Simulation summary

At the r2SCAN and r2SCAN+rVV10 level, Bi5Al3Cl12 [#167] shows an ε_∞ of 4.09, a lattice contribution to the static dielectric constant of 7.43, an index of refraction of 2.02, a refractive index anisotropy (Δn) of 0.115, a reflectance R (hν < E_g) of 0.114 and an α_e of 72.0 Å³ per formula unit.
According to PBEsol+U, La2NiO4 [I4/mmm] has an ε_∞ of 5.44, a lattice contribution to the static dielectric constant of 44.4, an index of refraction of 2.33, a refractive index anisotropy (Δn) of 0.114, a reflectance R (hν < E_g) of 0.160 and an α_e of 13.2 Å³ per formula unit.
When BaZrSi3O9 (P-6c2) is measured, the refractive index is 1.681 (at 589 nm, middle principal value). At the r²SCAN level, BaZrSi3O9 [#188] shows an ε_∞ of 2.86, a lattice contribution to the static dielectric constant of 6.03, an index of refraction of 1.69, a refractive index anisotropy (Δn) of 0.009, a reflectance R (hν < E_g) of 0.066 and an α_e of 18.3 Å³ per formula unit.
At the HSE06 level, KSmGeSe4 [#4] shows an ε_∞ of 5.24, an index of refraction of 2.29, a refractive index anisotropy (Δn) of 0.333, a reflectance R (hν < E_g) of 0.154 and an α_e of 27.9 Å³ per formula unit.
At the HSE06 level, Ag2Ti4O9 [#12] shows an ε_∞ of 4.76, an index of refraction of 2.18, a refractive index anisotropy (Δn) of 0.029, a reflectance R (hν < E_g) of 0.138 and an α_e of 24.7 Å³ per formula unit.
According to HSE06, BaNi2Sn2O7 [#139] has an ε_∞ of 4.22, an index of refraction of 2.06, a refractive index anisotropy (Δn) of 0.011, a reflectance R (hν < E_g) of 0.119 and an α_e of 18.1 Å³ per formula unit.
In the lab, SiC (hexagonal (moissanite), P63mc) shows a refractive index of 2.65 (single crystal). In the lab, SiC (phase not stated) shows an electronic permittivity of 6.7 (approximate) and a size of the birefringence of 0.043 (single crystal, at 589 nm). At the HSE06 level, 33R-SiC [R3m] shows an ε_∞ of 6.45, an index of refraction of 2.54, a refractive index anisotropy (Δn) of 0.039, a reflectance R (hν < E_g) of 0.189 and an α_e of 3.18 Å³ per formula unit.
As measured, SrF2 (Fm-3m) has an electronic permittivity of 2.08 (fluorite) and a refractive index of 1.438 (single crystal, at 589 nm, undoped, refractometer). According to r²SCAN, cubic SrF2 [Fm-3m] has an ε_∞ of 2.16, a lattice contribution to the static dielectric constant of 4.48, an index of refraction of 1.47, a refractive index anisotropy (Δn) of 0.000, a reflectance R (hν < E_g) of 0.036 and an α_e of 3.23 Å³ per formula unit.
According to r²SCAN, LaBiF6 [#38] (remark: has imaginary modes) has an ε_∞ of 3.04, an index of refraction of 1.74, a refractive index anisotropy (Δn) of 0.075, a reflectance R (hν < E_g) of 0.074, an α_e of 10.8 Å³ per formula unit and a highest LO frequency of the IR-active modes of 460 cm⁻¹.
At the r²SCAN level, RbLaO2 [R-3m] shows an ε_∞ of 3.53, a lattice contribution to the static dielectric constant of 15.2, an index of refraction of 1.88, a refractive index anisotropy (Δn) of 0.152, a reflectance R (hν < E_g) of 0.093 and an α_e of 8.64 Å³ per formula unit.
At the HSE06 level, SnB2O3F2 [P31m] shows an ε_∞ of 3.17, an index of refraction of 1.78, a refractive index anisotropy (Δn) of 0.031, a reflectance R (hν < E_g) of 0.079 and an α_e of 8.44 Å³ per formula unit.
According to r2SCAN+rVV10 and HSE06, C12H14CuN4O5 [#5] has an ε_∞ of 2.81, a lattice contribution to the static dielectric constant of 1.11, an index of refraction of 1.68, a refractive index anisotropy (Δn) of 0.201, a reflectance R (hν < E_g) of 0.064 and an α_e of 29.5 Å³ per formula unit.
At the HSE06 level, In3AlAs4 [#215] shows an ε_∞ of 10.4, an index of refraction of 3.22, a refractive index anisotropy (Δn) of 0.000, a reflectance R (hν < E_g) of 0.277 and an α_e of 38.5 Å³ per formula unit.
At the HSE06 level, Sr2LaNbO6 [#14] shows an ε_∞ of 4.05, an index of refraction of 2.01, a refractive index anisotropy (Δn) of 0.019, a reflectance R (hν < E_g) of 0.113 and an α_e of 18.1 Å³ per formula unit.
At the r²SCAN level, Ca2BN2Cl [Pnma] shows an ε_∞ of 3.50, a lattice contribution to the static dielectric constant of 4.85, an index of refraction of 1.87, a refractive index anisotropy (Δn) of 0.137, a reflectance R (hν < E_g) of 0.092 and an α_e of 11.0 Å³ per formula unit.
At the HSE06 level, Zn2NiSeO6 [#15] shows an ε_∞ of 3.99, an index of refraction of 2.00, a refractive index anisotropy (Δn) of 0.083, a reflectance R (hν < E_g) of 0.111 and an α_e of 12.5 Å³ per formula unit.
According to r²SCAN, Ag3RhF6 [#12] has an ε_∞ of 3.77, a lattice contribution to the static dielectric constant of 5.03, an index of refraction of 1.94, a refractive index anisotropy (Δn) of 0.102, a reflectance R (hν < E_g) of 0.103 and an α_e of 15.8 Å³ per formula unit.
According to HSE06, K2P3 [Fmmm] has an ε_∞ of 4.62, an index of refraction of 2.15, a refractive index anisotropy (Δn) of 0.401, a reflectance R (hν < E_g) of 0.133 and an α_e of 18.3 Å³ per formula unit.
According to r2SCAN+U and HSE06, CaMnTi(PO4)3 [#9] has an ε_∞ of 3.19, a lattice contribution to the static dielectric constant of 7.67, an index of refraction of 1.78, a refractive index anisotropy (Δn) of 0.035, a reflectance R (hν < E_g) of 0.079 and an α_e of 23.2 Å³ per formula unit.
According to r2SCAN+rVV10 and HSE06, CrPSeS3 [#12] has an ε_∞ of 6.52, a lattice contribution to the static dielectric constant of 1.79, an index of refraction of 2.55, a refractive index anisotropy (Δn) of 0.659, a reflectance R (hν < E_g) of 0.191 and an α_e of 19.4 Å³ per formula unit.
According to r2SCAN and r2SCAN+rVV10, Ba2GaSbS5 [#62] has an ε_∞ of 5.62, a lattice contribution to the static dielectric constant of 6.35, an index of refraction of 2.37, a refractive index anisotropy (Δn) of 0.088, a reflectance R (hν < E_g) of 0.165 and an α_e of 34.9 Å³ per formula unit.
According to r²SCAN, InTa3O9 [#11] (remark: has imaginary modes) has an ε_∞ of 5.10, an index of refraction of 2.26, a refractive index anisotropy (Δn) of 0.077, a reflectance R (hν < E_g) of 0.149, an α_e of 21.6 Å³ per formula unit and a highest LO frequency of the IR-active modes of 945 cm⁻¹.
According to r2SCAN and HSE06, Ho2CuGe4O12 [#2] has an ε_∞ of 3.23, a lattice contribution to the static dielectric constant of 4.97, an index of refraction of 1.80, a refractive index anisotropy (Δn) of 0.070, a reflectance R (hν < E_g) of 0.081 and an α_e of 25.3 Å³ per formula unit.
According to HSE06, Mg2AlCr3S8 [#166] has an ε_∞ of 6.18, an index of refraction of 2.49, a refractive index anisotropy (Δn) of 0.117, a reflectance R (hν < E_g) of 0.182 and an α_e of 39.8 Å³ per formula unit.